Formula & Case & Theory & Remark & Result \\
\hline
AlCl adsorbate on Cu(111) & - & RPBE//rev-vdW-DF2 & the same calculation in rev-vdW-DF2 missed its lab check & adsorption energy (negative if bound) -1.77 eV; formation energy (against Al(s), HCl(g) and H2(g)) -1.43 eV \\
Sn(NMe2)4 adsorbed on β-Si3N4(0001) with 6.0 F and 6.0 NH per nm² & coverage 0.67 × 10¹⁴ cm⁻², molecular state & RPBE-D3//r2SCAN+rVV10 & not checked against measurements & adsorption energy (negative if bound) -0.65 eV \\
SiHCl$_3$ on NH$_2$/H-terminated Si(100)-(2×1), one of each per dimer, with the NH$_2$ groups all on one side of the dimer row & coverage 0.85 × 10¹⁴ cm⁻², molecular state & RPBE-D3//r2SCAN+rVV10 & not checked against measurements; distant slab atoms move, so it may depend on the cell's size & adsorption energy (negative if bound) -0.37 eV \\
AlHMe2 adsorbed on hydroxylated monoclinic HfO2(-111), with 2.3 terminal OH and 2.3 bridging OH per nm² & coverage 0.76 × 10¹⁴ cm⁻², molecular state & ωB97M-V//r2SCAN+rVV10 & not checked against measurements; counts from the monomer, though the vapour can be largely dimers; a bond of the surface opens & adsorption energy (negative if bound) -2.71 eV \\
adsorbed AsH$_3$ on bare W(110) & coverage 0.88 × 10¹⁴ cm⁻², molecular state & vdW-DF2 & the same calculation in r2SCAN+rVV10 missed its lab check; at best metastable, as a reacted form is lower in r2SCAN+rVV10 & adsorption energy (negative if bound) -0.65 eV \\
HfCp2Me2 adsorbed on α-cristobalite SiO2(101) with 4.9 single silanols per nm² & coverage 0.61 × 10¹⁴ cm⁻², molecular state & ωB97M-V//r2SCAN+rVV10 & the same calculation in r2SCAN+rVV10 missed its lab check & adsorption energy (negative if bound) -0.92 eV \\
WF$_6$ adsorbed at the a-Al$_2$O$_3$ surface with an F density of 7.2 per nm² & coverage 0.90 × 10¹⁴ cm⁻², molecular state & HSE06-D3//r2SCAN+rVV10 & not checked against measurements; one small patch, and a learned potential made the glass; the surface is metastable, as it has a lower form; a bond of the surface opens & adsorption energy (negative if bound) -1.90 eV \\
Cl(ads) on NiAl(110) with Al/Ni termination and 8.5 O(ads) per nm² already present & cell cross-section 0.94 nm^2 & rev-vdW-DF2 & this method missed its lab check on clean surfaces; the surface itself rearranges; the layer rearranges into a higher form than its reference, and a lower one may exist & adsorption energy (negative if bound) -3.04 eV; change in adsorption energy from the clean surface (positive if weaker) 0.29 eV \\
acetylacetone (enol) adsorbed on Ir(111), with a quarter layer of O in fcc hollows (2×2) & coverage 0.98 × 10¹⁴ cm⁻², molecular state & r2SCAN+rVV10 & not checked against measurements; a bond of the surface opens & adsorption energy (negative if bound) -1.68 eV \\
H2O adsorbed on bare MgO(100) & coverage 0.71 per nm², intact & RPA@PBEsol//r2SCAN+rVV10 & - & adsorption energy (negative if bound) -0.47 eV \\
SiCl$_2$ adsorbate on Mo(111) & - & optB88-vdW//rev-vdW-DF2 & the same calculation in rev-vdW-DF2 missed its lab check; some starts fell apart, so it may be short-lived & adsorption energy (negative if bound) -3.40 eV; formation energy (against HCl(g), SiH4(g) and H2(g)) -3.66 eV \\
B2H6 adsorbed on bare amorphous InGaZnO4 & coverage 0.86 per nm², intact & r2SCAN+rVV10 & not checked against measurements; one small patch, and a learned potential made the glass; at best metastable, as a reacted form is lower in r2SCAN+rVV10 & adsorption energy (negative if bound) -0.77 eV \\
MgCp2 adsorbed on bare β-Ga2O3(010) & coverage 0.73 per nm², intact & RPBE-D3//r2SCAN+rVV10 & not checked against measurements; partly dissociated, with a bond stretched by over 18%; the surface is metastable, as it has a lower form & adsorption energy (negative if bound) -2.92 eV \\
SiClF$_3$ on the silicon-terminated (021) surface of C49-phase TiSi$_2$ (lattice parameters a < c < b) & - & optB88-vdW//rev-vdW-DF2 & the same calculation in rev-vdW-DF2 missed its lab check & adsorption energy (negative if bound) -0.32 eV; formation energy (against HF(g), SiH4(g), HCl(g) and H2(g)) -5.14 eV \\
CH$_3$OH adsorbed on Si-terminated t-WSi$_2$(112) & - & optB88-vdW//rev-vdW-DF2 & the same calculation in rev-vdW-DF2 missed its lab check & adsorption energy (negative if bound) -0.72 eV; formation energy (against CH4(g), H2O(g) and H2(g)) 0.43 eV \\
H2O adsorbed on InP(100)-(2×2), ending in P dimers with one H each & coverage 0.72 per nm², intact & ωB97M-V//r2SCAN+rVV10 & not checked against measurements & adsorption energy (negative if bound) -0.43 eV \\
aniline adsorbed on fluorinated wurtzite ZnO(10-10), with 11.9 F per nm² & coverage 0.75 × 10¹⁴ cm⁻², molecular state & ωB97M-V//r2SCAN+rVV10 & not checked against measurements; the surface is metastable, as it has a lower form; a bond of the surface opens & adsorption energy (negative if bound) -1.38 eV \\
NH$_3$/Ti$_5$Si$_3$(0001) with mixed Si/Ti termination & - & RPBE//rev-vdW-DF2 & the same calculation in rev-vdW-DF2 missed its lab check; the program warned about an electronic state & adsorption energy (negative if bound) -0.83 eV \\
CH3CH2CH3 adsorbed on Al-terminated γ-TiAl(110) & - & r2SCAN+rVV10//rev-vdW-DF2 & the same calculation in rev-vdW-DF2 missed its lab check; the slab's lower magnetic state isn't used & adsorption energy (negative if bound) -0.26 eV; formation energy (against CH4(g) and H2(g)) 1.25 eV \\
TaCl5 adsorbed on bare CoSi2(111), ending in a Si-Co-Si trilayer & coverage 0.91 per nm², intact & rev-vdW-DF2 & not checked against measurements; at best metastable, as a reacted form is lower in r2SCAN+rVV10 & adsorption energy (negative if bound) -1.25 eV \\
clean AlN(10$\bar{1}$0) with adsorbed BCl$_3$ & coverage 1.08 × 10¹⁴ cm⁻², molecular state & HSE06-D3//r2SCAN+rVV10 & not checked against measurements; at best metastable, as a reacted form is lower in r2SCAN+rVV10 & adsorption energy (negative if bound) -0.90 eV \\
SiH2(NEt2)2 adsorbed on bare monoclinic ZrO2(-111) & coverage 0.75 per nm², intact & rev-vdW-DF2//r2SCAN+rVV10 & not checked against measurements & adsorption energy (negative if bound) -1.59 eV \\
SiMe3(OEt) adsorbed on TiN(111), with a full layer of NH in the places of the next N & coverage 1.08 per nm², intact & rev-vdW-DF2 & not checked against measurements; an idealized termination & adsorption energy (negative if bound) -0.53 eV \\
hexafluoroacetylacetone (enol) adsorbed on hydroxylated anatase TiO2(001), with 4.7 terminal OH per nm² & coverage 0.78 × 10¹⁴ cm⁻², molecular state & RPBE-D3//r2SCAN+rVV10 & not checked against measurements; the real surface's reconstruction is left out & adsorption energy (negative if bound) -0.69 eV \\